r2SCAN+U predicts that the (210) facet of dinickel orthosilicate (Fd-3m, cubic) (remark: may be polar) has a surface energy σ of 1.86 J/m2. r2SCAN meta-GGA predicts that the (101) facet of YMoFe11 (Imm2, orthorhombic) has a surface energy σ of 2.22 J/m2. When SiO2 (phase not stated) is measured, the mean surface energy is 0.287 J/m² (surface free energy in vacuo). r2SCAN meta-GGA predicts that the (110) facet of silicon(IV) oxide (C2/m, monoclinic) (remark: may be polar) has a surface energy σ of 1.29 J/m2. r2SCAN meta-GGA gives the (110) surface of ScTcGa (Imma) a surface energy σ of 1.85 J/m2. r2SCAN meta-GGA gives the (21-30) facet of Hf2Ta2Al3 (P6/mmm, hexagonal) a surface energy σ of 2.27 J/m2. r2SCAN meta-GGA gives the (001) surface of BaTiN2 (P4/nmm) a surface energy σ of 0.41 J/m2. r2SCAN meta-GGA gives the (01-15) facet of indium trifluoride (R-3c, rhombohedral) a surface energy σ of 0.76 J/m2. r2SCAN+rVV10 predicts that the (01-15) facet of CdZnTeSe (R3m, rhombohedral) (remark: may be polar) has a surface energy σ of 0.61 J/m2. r2SCAN+rVV10 predicts that the (1-11) facet of švenekite (monocalcium arsenate) has a surface energy σ of 0.54 J/m2. r2SCAN meta-GGA predicts that the (321) facet of SrAg9Al2 (I41/amd, tetragonal) has a surface energy σ of 0.94 J/m2. r2SCAN meta-GGA predicts that the (40-1) facet of bismuth tungsten oxide (C2/m, monoclinic) has a surface energy σ of 0.62 J/m2. r2SCAN meta-GGA gives the (01-15) facet of Cu3Ti3S8 (R-3m, rhombohedral) (remark: perhaps lowered by a distortion) a surface energy σ of 0.43 J/m2.